DFT results

MgGa2Ge in P4/mmm by MS-B86bl => density of states within about 0.2 eV of the Fermi energy 0.418 states/eV per atom